Calculated properties

Compound & Case & Method & Remark & Energy barrier from the adsorbed reactants to the transition state [eV] & Transition-state energy minus the sum of the isolated reactant energies [eV] & Reverse activation energy [eV] \\
\hline
a-SiO$_{2}$ with a free-OH surface coverage of 1.4 groups/nm² & etch step (*O)3SiF + HF(g) → (*O)2SiF2 + *OH (HF breaking the Si-O back bond, with a neighbouring group of the surface as the proton's relay), Si site with initial bond lengths Si-F 1.58 Å and Si-O 1.63, 1.63, 1.65 Å, breaking the 1.63 Å bond, 1.45 nm² cell & rev-vdW-DF2//r2SCAN+rVV10 & r2SCAN+rVV10 missed its lab check on barriers; one patch of a glass that a learned potential made; one site of one small amorphous model; other bonds change too; the surface is metastable, as it has a lower form & 1.70 & 1.12 & 2.23 \\